Computed values

compound  symmetry  case  method  result
TiSi3C4  P-4m2, no. 115  +2% biaxial strain in the (001) plane  HSEsol  theoretical minimum vertical band gap 2.229 eV
tetragonal LaC2  I4/mmm  -1% biaxial strain in the (001) plane  r2SCAN meta-GGA  electronic DOS in a window of about ±0.2 eV centered on the Fermi energy 0.311 states/eV per atom; mean Fermi velocity ⟨vF⟩ 7.786 10⁵ m/s; orientationally averaged unscreened plasma frequency 5.944 eV; unscreened plasma energy in the basal plane 5.508 eV; Drude ħω_p (c-axis component) 6.731 eV; mean ρ0 × λ over crystal directions 12.24 10⁻¹⁶ Ω m²
chalcopyrite LiAlTe2  -  -  DFT-LDA  volume 28.5 Å³ per atom
cubic perovskite CsCaF3  Pm-3m  -  r2SCAN meta-GGA  theoretical minimum vertical band gap 8.092 eV